DFT results

We ran DFT (PBE) on ThFe2P2 [I4/mmm, #139] and found that its crystal density is 8.82 g/cm^3, its cohesive energy is 5.62 eV atom⁻¹ and its electronic DOS g(EF) is 0.45 per eV per atom. We ran r²SCAN+rVV10 on TaSCl3 [C2/m, #12] and found that its crystal density is 4.34 g/cm^3, its formation energy with respect to competing phases is 49 meV atom⁻¹ and its cohesive energy is 4.51 eV atom⁻¹. We ran r²SCAN+rVV10 on ordered W0.5Mo0.5Si2N4 [P-6m2, #187] and found that its crystal density is 5.81 g/cm^3, its formation energy with respect to competing phases is -3 meV atom⁻¹ and its cohesive energy is 6.31 eV atom⁻¹. When Sr2OsO5 [C2/m, #12] is calculated with r2SCAN meta-GGA, the crystal density is 6.94 g/cm^3, the formation energy with respect to competing phases is -8 meV atom⁻¹ and the cohesive energy is 5.52 eV atom⁻¹. When Cu2MnBr6 [C2/m, #12] is calculated with r²SCAN+U+rVV10, the crystal density is 5.04 g/cm^3, the formation energy with respect to competing phases is 79 meV atom⁻¹ and the electronic DOS g(EF) is 0.10 per eV per atom. We ran r2SCAN meta-GGA on RbSbF6 [Fm-3m] and found that its crystal density is 2.58 g/cm^3 and its cohesive energy is 3.83 eV atom⁻¹. When Ag2GeTe3 [Imm2, #44] is calculated with r²SCAN+rVV10, the crystal density is 6.03 g/cm^3, the formation energy with respect to competing phases is 21 meV atom⁻¹, the cohesive energy is 3.03 eV atom⁻¹ and the electronic DOS g(EF) is 0.17 per eV per atom. We ran DFT (PBE) on Y4Cu3O4Se4 [P-42m] and found that its crystal density is 5.85 g/cm^3, its formation energy with respect to competing phases is 31 meV atom⁻¹, its cohesive energy is 5.44 eV atom⁻¹ and its electronic DOS g(EF) is 0.36 per eV per atom. We ran r²SCAN+U on nickel(III) fluoride [P6/mmm, #191] and found that its crystal density is 3.52 g/cm^3, its formation energy with respect to competing phases is 62 meV atom⁻¹ and its electronic DOS g(EF) is 0.19 per eV per atom. We ran DFT (PBE) on LaAu2Al [Cmcm, #63] and found that its crystal density is 10.65 g/cm^3, its formation energy with respect to competing phases is 59 meV atom⁻¹, its cohesive energy is 4.17 eV atom⁻¹ and its electronic DOS g(EF) is 0.55 per eV per atom. When NiCo3Fe2O8 [C2/m, #12] is calculated with r2SCAN meta-GGA, the crystal density is 5.79 g/cm^3, the formation energy with respect to competing phases is 45 meV atom⁻¹ and the cohesive energy is 5.06 eV atom⁻¹. When RbRuOF4 [C2/m, #12] is calculated with r²SCAN+rVV10, the crystal density is 4.57 g/cm^3, the formation energy with respect to competing phases is 2 meV atom⁻¹ and the cohesive energy is 4.22 eV atom⁻¹.